DFT results

At the HISS level, the (110) surface plane of Zn2IrTa (space group F-43m) (10.9 Å thick film) shows a computed E_gap of 0.0 eV.
According to PBEsol, LiAuP2 (space group C2/m) (remark: doubtful: the gap is so narrow that the bands may be crossed or inverted) has a computed E_gap of 0.0 eV.
At the HSE06 level, the (010) surface plane of GaAgCa2N (space group P21/m) (5.4 Å thick film) shows a computed E_gap of 0.0 eV.
At the sX-LDA level, HgSr2AsSb (space group Cmc21) shows a computed E_gap of 0.2 eV.
According to r2SCAN, Ag3AuAl2 (space group Amm2) has a computed E_gap of 0.0 eV.
According to DD-RSH-CAM, Al3In2P3S3 (space group Pmm2) has a computed E_gap of 2.6 eV.
According to TM, the (100) surface plane of PtB (platinum monoboride) (space group I4/mmm) (7.6 Å thick film) has a computed E_gap of 0.0 eV.
At the HISS level, the (11-20) surface plane of Ra2AsI (space group R-3m) (7.4 Å thick film) shows a computed E_gap of 0.8 eV.
According to r2SCAN, Al2Ga2As3Sb (space group Cmm2) has a computed E_gap of 0.8 eV.
According to HSE06, a thin (10-11)-oriented layer of Bi3SnAu3 (thickness: approx. 14 Å, indexing: ordered cell, substitution: As for outermost Bi) has a computed E_gap of 0.0 eV.
At the HSE06 level, the (001) surface plane of Pd2Mo (space group Cmcm) (11.1 Å thick film) shows a computed E_gap of 0.0 eV.
At the optB88-vdW level, the (11-20) surface of Nb4GaC2P (space group P-6m2) (8.0 Å film) shows a computed E_gap of 0.0 eV.
At the LDA level, Ca2Pd3Pt3Al4 (space group Cmmm) shows a computed E_gap of 0.0 eV.
At the HISS level, Y2LaMg5 (space group I4/mmm) shows a computed E_gap of 0.0 eV.
According to vdW-DF-C09, the (001) surface plane of IrScY (space group Pnma) (12.8 Å thick film) has a computed E_gap of 0.0 eV.
At the HSE06 level, the (110) surface plane of Sc5As4S (space group I4/m) (12.0 Å thick film) shows a computed E_gap of 0.0 eV.